Calculated properties

ordered NiCl1.5Br0.5 (space group C2/m, #12) by DFT (LDA) → atomic volume 19.3 Å3/atom
zinc-blende Sn0.5Ge0.5 by SCAN → atomic volume 28.8 Å3/atom
InCu3O2 (space group R-3m, #166) by SevenNet-l3i5 (machine-learned potential) → atomic volume 15.5 Å3/atom
ordered Sc0.5Al0.5BN2 (space group P3m1, #156) by DFT-PBE → atomic volume 9.2 Å3/atom